AlAgSiS4 (I-4) / DFT-PBEsol / orientationally averaged effective hole mass (harmonic average): 1.334 mₑ / isotropic shear modulus μ (Hill approximation): 19.74 GPa / Hill-averaged Young's modulus: 51.31 GPa / elastic tensor component C11: 62.31 GPa / elastic tensor component C12: 22.65 GPa
Y2AgGa intermetallic (P4/mmm) / DFT-PBEsol / resistivity ρ at 300 K: 34.9 μΩ cm